r2SCAN ΔSCF on r2SCAN+rVV10 geometries predicts that an N atom (bonded to 2 C and Si, and to Ti of the surface) of intact adsorbed SiMe3(NMe2) on clean (100)-oriented TiN surface (adsorbate coverage of 0.86 per nm²) (remark: its lab check passed, but had no case like this) has an initial-state part of the N 1s shift (relative to the substrate's own line) of 1.66 eV.
r2SCAN ΔSCF on r2SCAN+rVV10 geometries gives an N atom (bonded to 2 C and Ti) of intact adsorbed Ti(NMe2)4 on clean (0001) surface of ruthenium (adsorbate coverage of 0.99 per nm²) (remark: not checked against measurements) an initial-state part of the N 1s shift (relative to N bonded to 2 C and Ti in gaseous Ti(NMe2)4, after adding the adsorbate-free surface's work function) of 1.78 eV.